- reaction H$_{2}$* + Cl* → HCl* + H* on Rh(111) precovered with 4.0 Cl per nm², lateral cell area: 1.01 nm²: optB88-vdW//rev-vdW-DF2 (remark: the same calculation in rev-vdW-DF2 missed its lab check on clean surfaces' barriers; a stray imaginary mode, so a lower structure may lie near; DFT didn't follow the whole path; the clean surface's value is doubtful; it binds differently on the clean surface; the top lies below the separated reactants or products) energy of the transition state less that on the clean surface, both relative to the gas -0.64 eV
- Si(001)-(2×1) with all other surface sites capped by H, reaction Si3H8(g) → Si2H5* + SiH3* (dissociative adsorption) at neighbouring atoms of two dimers in one row (bare Ge and bare Ge), lateral cell area of 2.36 nm²: transition-state theory on HSE06-D3(BJ)//r2SCAN+rVV10 (remark: r2SCAN+rVV10 missed its lab check on barriers) log10 of the rate constant of crossing the barrier in s⁻¹ (from the adsorbed state, 800 °C) 9.9, log10 of the rate constant of crossing the barrier in s⁻¹ (from the adsorbed state, 1000 °C) 10.1
- wurtzite-phase Al$_{0.75}$Sc$_{0.25}$N in which 4.17% vacancies on the cation sublattice are compensated by 4.17% vacancies on the nitrogen sublattice, stress-free, Al$_{34}$Sc$_{12}$N$_{46}$ SQS supercell, one configuration, monodomain: DFT-LDA piezoelectric constant e33 3.02 C/m², piezoelectric constant e31 -0.61 C/m², piezoelectric constant e15 -0.19 C/m², piezoelectric constant e31,f of a clamped film -2.77 C/m²
- interstitial O in non-crystalline InGaZnO$_{4}$, ε$_{F}$ at the CBM, chemical potential from ½O$_{2}$, site with a peroxo group for q = 0, binding Ga (1.91 Å) and In (2.63 Å) through one O, and two In (2.17, 2.24 Å) through the other: HISS (remark: a learned potential made the glass; not checked against measurements, and a related check on crystals missed; a single hole may be bound too weakly; one site in one model; includes a lasting rearrangement of the glass; a lower form of another sort isn't counted) formation energy (charge -1) -0.17 eV